Ca5Sn3F in I4/mcm by r²SCAN -> ρλ along the worst axis 69.9 ×10⁻¹⁶ Ω m², degree of transport spin polarisation -32 %
Ag3Zn6Ga2 in C2/m by r²SCAN -> ρλ along the worst axis 14.8 ×10⁻¹⁶ Ω m²
CaPd2Zn10 in Fmmm by r²SCAN -> ρλ along the worst axis 13.0 ×10⁻¹⁶ Ω m²
LaPd2Bi2 in P21/m by r²SCAN+rVV10 -> ρλ along the worst axis 32.9 ×10⁻¹⁶ Ω m²